DFT results

Task: estimate the r2SCAN meta-GGA result for a Ga atom (bonded to 4 O; 2.91 Å from the defect) at interstitial H (charge -1; as a hydroxyl; nearest metals Ga at 2.4 Å, Zn at 2.6 Å, Zn at 2.6 Å, In at 2.8 Å and Ga at 2.9 Å) in a-InGaZnO (In:Ga:Zn = 2:2:1) (remark: not checked against measurements; a learned potential made the glass; it may ionize in a larger cell; metals trap two of the electrons, and in HSE06 such forms are almost never as stable as charge +1; without the cell's charged background, about 0.2 eV higher per unit of positive charge; with the core hole its sign may differ).
Answer: initial-state Ga 1s core-level shift (CLS) from the mean Ga binding energy in the defect-free film 0.00 eV and defect-induced initial-state shift in the Ga 1s binding energy of the same atom -0.04 eV

Task: estimate the HSE06 on r²SCAN geometries result for an O atom (bonded to 2 In and 1 Ga; 1.64 Å from the defect) at interstitial H (charge -1; as a hydroxyl; nearest metals Zn at 2.5 Å, Ga at 2.6 Å, In at 2.8 Å, In at 2.9 Å and In at 3.0 Å) in a-InGaZnO (In:Ga:Zn = 2:3:1) (remark: such values missed their lab check; a learned potential made the glass; metals trap two of the electrons, and in HSE06 such forms are almost never as stable as charge +1; includes a lasting rearrangement of the glass).
Answer: C_Q (e²qQ/h) of ¹⁷O 3.80 MHz

Task: estimate the HSE06 on r²SCAN geometries result for an O atom (bonded to 2 Ga and 1 Zn; to 3 Ga and 1 Zn without the defect; 3.19 Å from the defect) at an O vacancy (charge 0; the missing O was bonded to 2 Ga and 2 Zn; nearest metals Zn at 1.6 Å, Ga at 1.6 Å, Zn at 2.2 Å, Ga at 2.3 Å and Ga at 3.2 Å) in amorphous gallium-zinc oxide (5:1 Ga:Zn) (remark: such values missed their lab check; a learned potential made the glass).
Answer: C_Q (e²qQ/h) of ¹⁷O 5.38 MHz

Q: What does DFT (PBEsol) give for polar orthorhombic (Pca21) HfO2 with Al on 6.25% of the cation sites and compensating vacancies on 1.56% of the O sites ((111) film at -2% biaxial strain, one quasi-random Hf30Al2O63 cell, uniform polarization reversal through the tetragonal structure) (remark: the same calculation in r2SCAN+rVV10 missed its lab check; the polar phase is strongly distorted; the tetragonal structure is distorted; real films switch at far lower fields)?
A: The Ec (intrinsic, max. path slope, forward) is 21.0 MV/cm and the intrinsic coercive field for backward switching, from the steepest slope of the energy path is 7.6 MV/cm.